DFT results

1. Sc3Sn [Pm-3m]: DFT-r2SCAN plasma energy ħω_p 3.08 eV, rms electron group velocity at EF 3.68 ×10⁵ m/s, resistivity–mean free path product (ρλ) 20.4 ×10⁻¹⁶ Ω m², charge-current spin polarization Pj 20 %